{"compound": "Cs2SnBr4Cl2", "space_group": "I4/mmm", "method": "PBEsol", "density ρ [g/cc]": 4.229, "mean nearest-neighbour distance [Å]": 2.822, "lattice parameter a [Å]": 7.524, "lattice parameter c [Å]": 10.75, "mean distance d_avg of the 12 nearest atoms from the Cs site [Å]": 3.778}
{"compound": "cubic ThB6 (thorium hexaboride)", "space_group": "Pm-3m", "system": "-1.6% (001) biaxial strain", "method": "r²SCAN", "density ρ [g/cc]": 7.326, "mean nearest-neighbour distance [Å]": 1.801, "shortest B–neighbor distance in the first coordination shell [Å]": 1.597, "d_max from B to its first coordination shell [Å]": 1.747, "lattice strain Δd/d0 of the (001) planes [%]": 0.233, "experimental value": "unstrained ThB6 (cubic, Pm-3m): density = 6.99 g/cm³"}
{"compound": "orthorhombic AsB6N5", "space_group": "Amm2", "method": "r2SCAN+D3(BJ)", "density ρ [g/cc]": 2.866, "mean nearest-neighbour distance [Å]": 1.488, "lattice parameter a [Å]": 6.646, "unit cell dimension b [Å]": 2.615, "lattice parameter c [Å]": 13.99, "mean distance d_avg of the 3 nearest atoms from the As site [Å]": 1.792}
{"compound": "orthorhombic Ge2SSe", "space_group": "Pmm2", "method": "PBE", "density ρ [g/cc]": 4.769, "mean nearest-neighbour distance [Å]": 2.582, "lattice parameter a [Å]": 3.863, "unit cell dimension b [Å]": 5.590, "lattice parameter c [Å]": 4.133, "mean distance d_avg of the 6 nearest atoms from the Ge site [Å]": 2.832}
{"compound": "Na4NiPdAs4", "space_group": "C2/m", "method": "PBEsol", "density ρ [g/cc]": 4.347, "mean nearest-neighbour distance [Å]": 2.634, "lattice parameter a [Å]": 13.42, "unit cell dimension b [Å]": 5.858, "lattice parameter c [Å]": 5.414, "∠(a, c) of the conventional cell [deg]": 91.83}
{"compound": "rhombohedral AlAsInN", "space_group": "R3m", "method": "PBE", "density ρ [g/cc]": 5.336, "mean nearest-neighbour distance [Å]": 2.158, "lattice parameter a [Å]": 3.082, "lattice parameter c [Å]": 26.18, "mean distance d_avg of the 3 nearest atoms from the Al site [Å]": 1.863}
{"compound": "tetragonal Al3CoIrNi", "space_group": "P4mm", "method": "PBE", "density ρ [g/cc]": 8.593, "mean nearest-neighbour distance [Å]": 2.517, "lattice parameter a [Å]": 2.946, "lattice parameter c [Å]": 8.700, "mean distance d_avg of the 14 nearest atoms from the Ir site [Å]": 2.750}
{"compound": "orthorhombic HfN5Nb2VZr", "space_group": "Imm2", "method": "PBE", "density ρ [g/cc]": 8.759, "mean nearest-neighbour distance [Å]": 2.183, "lattice parameter a [Å]": 3.127, "unit cell dimension b [Å]": 4.437, "lattice parameter c [Å]": 15.76, "mean distance d_avg of the 6 nearest atoms from the V site [Å]": 2.184}
{"compound": "trigonal AlGaN2", "space_group": "P3m1", "method": "PBEsol", "density ρ [g/cc]": 4.731, "mean nearest-neighbour distance [Å]": 1.910, "lattice parameter a [Å]": 3.148, "lattice parameter c [Å]": 5.100, "mean distance d_avg of the 4 nearest atoms from the N site [Å]": 1.923}
{"compound": "trigonal AlB3In2N6", "space_group": "P31m", "method": "PBEsol", "density ρ [g/cc]": 5.367, "mean nearest-neighbour distance [Å]": 1.682, "lattice parameter a [Å]": 5.158, "lattice parameter c [Å]": 5.010, "mean distance d_avg of the 4 nearest atoms from the B site [Å]": 1.722}
{"compound": "monoclinic O6Si2Zr", "space_group": "C2", "method": "PBE", "density ρ [g/cc]": 2.751, "mean nearest-neighbour distance [Å]": 1.668, "lattice parameter a [Å]": 9.974, "unit cell dimension b [Å]": 5.002, "lattice parameter c [Å]": 5.894, "∠(a, c) of the conventional cell [deg]": 91.82}
{"compound": "half-Heusler BiCoZr", "system": "+3% (110) biaxial strain", "method": "r²SCAN", "density ρ [g/cc]": 9.729, "mean nearest-neighbour distance [Å]": 2.664, "shortest Bi–neighbor distance in the first coordination shell [Å]": 2.687, "d_max from Bi to its first coordination shell [Å]": 2.737, "lattice strain Δd/d0 of the (110) planes [%]": -2.322}
{"compound": "rhombohedral Al3O8ScZn2", "space_group": "R-3m", "method": "PBEsol", "density ρ [g/cc]": 4.549, "mean nearest-neighbour distance [Å]": 1.939, "lattice parameter a [Å]": 5.772, "lattice parameter c [Å]": 14.60, "mean distance d_avg of the 6 nearest atoms from the Sc site [Å]": 2.064}
{"compound": "rhombohedral AlCd3InO6", "space_group": "R3m", "method": "PBEsol", "density ρ [g/cc]": 6.159, "mean nearest-neighbour distance [Å]": 2.126, "lattice parameter a [Å]": 3.434, "lattice parameter c [Å]": 45.54, "mean distance d_avg of the 4 nearest atoms from the Cd site [Å]": 2.172}
{"compound": "tetragonal H4MgSr", "space_group": "P4/mmm", "method": "PBE", "density ρ [g/cc]": 2.556, "mean nearest-neighbour distance [Å]": 2.243, "lattice parameter a [Å]": 3.724, "lattice parameter c [Å]": 5.432, "mean distance d_avg of the 9 nearest atoms from the H site [Å]": 2.461}
{"compound": "cubic In2NiSn", "space_group": "Fm-3m", "method": "PBEsol", "density ρ [g/cc]": 8.209, "mean nearest-neighbour distance [Å]": 2.990, "lattice parameter a [Å]": 6.906, "mean distance d_avg of the 8 nearest atoms from the In site [Å]": 2.990}
{"compound": "orthorhombic GeSi4Sn", "space_group": "C222_1", "method": "PBEsol", "density ρ [g/cc]": 3.730, "mean nearest-neighbour distance [Å]": 2.417, "lattice parameter a [Å]": 5.658, "unit cell dimension b [Å]": 16.92, "lattice parameter c [Å]": 5.648}
{"compound": "SbBN2", "space_group": "C2/m", "method": "rev-vdW-DF2", "density ρ [g/cc]": 5.465, "mean nearest-neighbour distance [Å]": 1.718, "lattice parameter a [Å]": 14.17, "unit cell dimension b [Å]": 2.873, "lattice parameter c [Å]": 4.829, "∠(a, c) of the conventional cell [deg]": 96.86}
{"compound": "AlTaO4", "space_group": "P2/c", "method": "PBEsol", "density ρ [g/cc]": 7.477, "mean nearest-neighbour distance [Å]": 1.901, "lattice parameter a [Å]": 4.529, "unit cell dimension b [Å]": 5.457, "lattice parameter c [Å]": 4.888, "∠(a, c) of the conventional cell [deg]": 91.40, "experimental value": "AlTaO4 (alumotantite, Pbcn): density = 7.47 g/cm³"}
{"compound": "Pb2TaSnO6", "space_group": "P4/mmm", "method": "PBE", "density ρ [g/cc]": 9.437, "mean nearest-neighbour distance [Å]": 2.203, "lattice parameter a [Å]": 4.133, "lattice parameter c [Å]": 8.345, "mean distance d_avg of the 12 nearest atoms from the Pb site [Å]": 2.934}
{"compound": "monoclinic NbSe2Te6W3", "space_group": "Pm", "method": "r2SCAN+D3(BJ)", "density ρ [g/cc]": 8.698, "mean nearest-neighbour distance [Å]": 2.679, "lattice parameter a [Å]": 6.289, "unit cell dimension b [Å]": 3.446, "lattice parameter c [Å]": 13.86, "∠(a, c) of the conventional cell [deg]": 94.73}
{"compound": "HfZr3Se8", "space_group": "P-42m", "method": "PBE", "density ρ [g/cc]": 6.221, "mean nearest-neighbour distance [Å]": 2.684, "lattice parameter a [Å]": 6.608, "lattice parameter c [Å]": 6.626, "mean distance d_avg of the 2 nearest atoms from the Se site [Å]": 2.757}
{"compound": "CsCl-type SiCo", "space_group": "Pm-3m", "method": "PBE", "density ρ [g/cc]": 6.697, "mean nearest-neighbour distance [Å]": 2.411, "lattice parameter a [Å]": 2.784, "mean distance d_avg of the 8 nearest atoms from the Si site [Å]": 2.411, "experimental value": "SiCo (B20, P213): density = 6.5 g/cm³"}
{"compound": "spinel ZnIn2O4", "space_group": "Fd-3m", "method": "PBEsol", "density ρ [g/cc]": 6.739, "mean nearest-neighbour distance [Å]": 2.065, "lattice parameter a [Å]": 8.911, "mean distance d_avg of the 4 nearest atoms from the Zn site [Å]": 2.020}